First-principles data

Crystal & Symmetry & Case & Functional & Remark & Result \\
\hline
CuAl2 & P2/m & - & DFT (r2SCAN) & - & total EPC strength λ 0.340; mean free path l$_{e}$ of conduction electrons at room temperature 15.84 nm \\
Hf$_{3}$InB & Pm$\bar{3}$m, no. 221 & - & DFT (PBEsol) & doubtful: two programs disagree under PBEsol & total EPC strength λ 0.456 \\
NbW$_{2}$CN$_{2}$ & Cm, no. 8 & - & DFT (r2SCAN) & - & total EPC strength λ 0.500; mean free path l$_{e}$ of conduction electrons at room temperature 7.353 nm \\
Nb$_{3}$In & Cmmm, no. 65 & - & DFT (PBEsol) & - & total EPC strength λ 0.829; mean free path l$_{e}$ of conduction electrons at room temperature 3.447 nm \\
Ni$_{3}$Sb & Pm$\bar{3}$m, no. 221 & - & DFT (PBEsol) & - & total EPC strength λ 0.372; mean free path l$_{e}$ of conduction electrons at room temperature 3.672 nm \\
TiAl$_{2}$ & Cmcm, no. 63 & in the unit cell of MoAl$_{2}$ & DFT (PBEsol) & - & total EPC strength λ 0.291; mean free path l$_{e}$ of conduction electrons at room temperature 7.001 nm \\
BaPt$_{2}$P$_{4}$ & Immm, no. 71 & - & DFT (r2SCAN) & - & total EPC strength λ 0.253; mean free path l$_{e}$ of conduction electrons at room temperature 15.17 nm \\
CuGeTe & Pmn2$_{1}$, no. 31 & - & DFT (r2SCAN) & - & total EPC strength λ 0.688; mean free path l$_{e}$ of conduction electrons at room temperature 4.809 nm \\